DFT results

PBEsol run on Sc2In3AlN6, (010)-oriented film, thickness: approx. 10 Å, indexing: ordered cell finished: electron affinity = 3.59 eV
PBEsol run on K4Ta3NbS12 (R3m, no. 160) finished: V/N = 22.7 A^3/atom